Calculated properties

| crystal | system | method | remark | median energy of its other sites above the most stable [eV] |
|---|---|---|---|---|
| excess sulfur atom in a-Ru50Ta50 | mean across supercells | r2SCAN on a learned potential's geometries | a learned potential made the glass; too high, as those sites weren't relaxed in DFT | 2.03 |